awaruite (FeNi₃) by rSCAN → net magnetization 1.31 μ_B/atom [observed: saturation moment per atom = 1.2 μB (Cu3Au type, ordered, approximate)]
Co3 Fe5 in Im3̄m by LDA → net magnetization 2.23 μ_B/atom
Co8 Ge1 Si3 in Pm by RPBE → net magnetization 0.19 μ_B/atom
Ba2 Nb1 O6 Ru1 in P4/mmm by r2SCAN → net magnetization 0.12 μ_B/atom